Compound; Space group; Functional; Result
FePdP; Pnma; DFT (r2SCAN); formation energy -0.37 eV per atom
Ga2CrO5; P-1; r2SCAN+U; "density 5.26 g/cm³; energy above competing phases 120 meV/atom"
ZnBeTe2; P-4m2; r2SCAN+rVV10; formation energy -0.48 eV per atom
Tl5PbSi3; P-3m1; DFT (r2SCAN); formation energy 0.04 eV per atom